Calculated properties

triclinic MoLiS$_2$ in P-1, No. 2 by DFT-r2SCAN → formation enthalpy -1.14 eV/atom
triclinic PdTeBr$_2$ in P-1, No. 2, (110) surface by r2SCAN+rVV10 → γ$_{surf}$ 0.25 J/m^2
orthorhombic Sc$_2$KF$_7$ in Cmmm, No. 65 by DFT-r2SCAN → density 3.12 g/cc, energy relative to competing phases -25 meV per atom, cohesive energy of the solid 5.55 eV/atom
tetragonal MoSc$_2$O$_6$ in P4$_2$/mnm, No. 136 by DFT-HSE06 → lattice thermal conductivity along the a axis at 300 K from the Boltzmann transport equation with HSE06 4.83 W m-1 K-1, BTE-calculated LTC along the b axis at 300 K using HSE06 4.83 W m-1 K-1, lattice thermal conductivity along the c axis at 300 K (BTE, HSE06) 5.21 W m-1 K-1, κ-weighted median phonon MFP (HSE06, BTE, 300 K) 7.2 nm, mean lattice contribution to the thermal conductivity at 300 K with all elements monoisotopic (Boltzmann equation, HSE06) 4.98 W m-1 K-1, fractional four-phonon scattering rate Γ$_4$/Γ$_{tot}$ of heat-carrying phonons at 300 K from the HSE06 Boltzmann transport equation (BTE) 13.3 %
Ca2Sb2S5 in P21/c by DFT-HSE06 → computed band gap 2.14 eV
hexagonal InCsO$_2$ in P6$_3$/mmc, No. 194 by DFT-r2SCAN → formation enthalpy -1.64 eV/atom
rhombohedral RhPb$_4$Sb$_3$O$_{13}$ in R3m, No. 160 by DFT-HSE06 → computed band gap 1.38 eV
hexagonal Tl$_3$Sc$_{10}$Sb$_3$ in P-62m, No. 189 by DFT-r2SCAN → shear modulus μ 52 GPa, modulus of elasticity in tension 127 GPa
VNiP in Pnma by Meep, on r2SCAN → 193 nm extinction ratio as a wire-grid polarizer 26.0 dB, transmission of the wire grid at 193 nm 29 %
orthorhombic Cd$_3$SeS$_2$ in Imm2, No. 44, temperature: 300, grain: 20, mass of: Cd, mass: 200.6 by Boltzmann equation in the hybrid HSE06, with Cd's mass set to 200.6 → κ$_l$,avg (grain size 20 nm, T = 300 K, BTE/HSE06, mass of one species changed) 1.75 W m-1 K-1
D019 Cd$_3$Mg in P6$_3$/mmc, No. 194 by PBEsol with the coupling to phonons → electronic heat capacity coefficient γ$_{el}$ 4.04 mJ/(mol K²)
tetragonal Pd$_2$SeS in P4$_2$, No. 77 by DFT-r2SCAN → density 7.17 g/cc, energy relative to competing phases 27 meV per atom, cohesive energy of the solid 3.83 eV/atom, electronic DOS g(E$_F$) 0.02 per eV per atom